| crystal | space group | system | functional | result |
|---|---|---|---|---|
| CrIn2Se2S2 | Imma | no spin | r²SCAN | a-axis lattice constant 7.359 Å; b-axis length 7.741 Å; cell length c 11.02 Å; ρ 5.331 g/cm³; average nearest-neighbor distance ⟨d_NN⟩ 2.462 Å |
| trigonal HfSn3S6Se2 | P3m1 | under biaxial strain of -1.5% in the (10-10) plane | LDA | computed direct gap E_g,dir 0.756 eV |